First-principles data

r2SCAN run on BiZr2O2 (#139) finished: states at Fermi level with spin-orbit coupling = 0.30 per eV per atom